gaseous WCl5(thf)⁻, triplet, anion of: pentachloro(tetrahydrofuran)tungsten | ωB97X-D3(BJ) | Hirshfeld atomic charge of W: 0.35 e | lowest Hirshfeld partial charge on any Cl atom: -0.33 e | max. Hirshfeld charge on one Cl atom: -0.23 e | Hirshfeld partial charge on the C4H8O ligand: 0.12 e | W Hirshfeld spin population: 1.56 | minimum Hirshfeld spin population on any Cl atom: 0.06